Calculated properties

## orthorhombic LaInO₃ (space group Pnma)
r2SCAN meta-GGA results
computed smallest direct band-gap energy Eg,dir: 3.50 eV

## rock-salt BaTe (space group Fm-3m)
HSE06 hybrid DFT results
computed smallest direct band-gap energy Eg,dir: 2.76 eV

## trigonal Sm₆Ge₃Se₁₄ (space group P3)
HSE06 hybrid DFT results
remark: 4f levels left out
computed smallest direct band-gap energy Eg,dir: 1.87 eV

## NaCaBe2(BO3)2F (space group Cc)
r2SCANh results
computed smallest direct band-gap energy Eg,dir: 7.07 eV
density: 2.78 g/cm³
formation energy with respect to competing phases: 14 meV atom⁻¹